- orthorhombic BeLi2SiO4 (C2221): derived from r²SCAN and from AFQMC on cohesion (with the RPA's size correction) cohesive energy by AFQMC per volume 0.633 eV/Å³
- cubic AlTlO2 (Fd-3m): derived from r²SCAN and from AFQMC on cohesion (with the RPA's size correction) cohesive energy by AFQMC per volume 0.322 eV/Å³
- orthorhombic Be2SiON2 (Cmc21): derived from r²SCAN and from AFQMC on cohesion (with the RPA's size correction) cohesive energy by AFQMC per volume 0.760 eV/Å³
- trigonal AlSbSiO6 (P312): derived from r²SCAN and from AFQMC on cohesion (with the RPA's size correction) cohesive energy by AFQMC per volume 0.610 eV/Å³
- chalcopyrite-type CuPN2: derived from r²SCAN and from AFQMC on cohesion (with the RPA's size correction) cohesive energy by AFQMC per volume 0.470 eV/Å³
- half-Heusler ZnLiN: derived from r²SCAN and from AFQMC on cohesion (with the RPA's size correction) cohesive energy by AFQMC per volume 0.315 eV/Å³
- tetragonal Be2CaN2 (I4/mcm): derived from r²SCAN and from AFQMC on cohesion (with the RPA's size correction) cohesive energy by AFQMC per volume 0.474 eV/Å³
- monoclinic Ca3C3S (Cm): derived from r²SCAN and from AFQMC on cohesion (with the RPA's size correction) cohesive energy by AFQMC per volume 0.298 eV/Å³
- hexagonal LiBC (P63/mmc): derived from r²SCAN and from AFQMC on cohesion (with the RPA's size correction) cohesive energy by AFQMC per volume 0.723 eV/Å³
- tetragonal AlAsO4 (I-4): derived from r²SCAN and from AFQMC on cohesion (with the RPA's size correction) cohesive energy by AFQMC per volume 0.318 eV/Å³
- beta-Li3PO4: derived from r²SCAN and from AFQMC on cohesion (with the RPA's size correction) cohesive energy by AFQMC per volume 0.528 eV/Å³
- cristobalite-type BAsO4: derived from r²SCAN and from AFQMC on cohesion (with the RPA's size correction) cohesive energy by AFQMC per volume 0.458 eV/Å³